{"formula": "amorphous form of InGaZnO4", "case": "Ga atom (bonded to 4 O; 3.32 Å from the defect) at an O vacancy (charge 0; the missing O was bonded to 1 In and 3 Zn; nearest metals Zn at 1.6 Å, Zn at 1.8 Å, In at 1.9 Å, Zn at 2.5 Å and Ga at 3.3 Å)", "xc": "LAK on r²SCAN geometries", "remark": "such values missed their lab check; a learned potential made the glass", "quadrupole coupling C_Q of ⁷¹Ga [MHz]": 9.5}